SrSc$_2$O$_4$ in Cmcm, (131) facet | r2SCAN | E$_{surf}$ 1.11 J m-2
Na$_2$SrCaHg$_2$Bi$_2$ in I-42d | r2SCAN+rVV10 | bulk modulus B$_0$ 32 GPa
Ta$_5$CuGe$_2$ in I4/mcm | r2SCAN | mean atomic volume 16.3 Å³/atom
Cu2BeSiS4 in Pmn21, temperature: 300 | r2SCAN | maximum directional lattice thermal conductivity at 300 K from the Boltzmann transport equation with r2SCAN 10.58 W/(m K) | lattice contribution to the thermal conductivity at 300 K (directional average, single isotope per element, r2SCAN + BTE) 9.71 W/(m K) | four-phonon scattering rate of heat-carrying phonons normalized to their total rate at 300 K (Boltzmann equation, r2SCAN functional) 11.4 % | Λ at κ$_{cum}$/κ$_L$ = 0.5 (r2SCAN phonon BTE, 300 K) 225.1 nm | lattice thermal conductivity along the a axis at 300 K from the Boltzmann transport equation with r2SCAN 10.58 W/(m K) | κ$_L$ along b at 300 K (r2SCAN, phonon BTE) 8.37 W/(m K)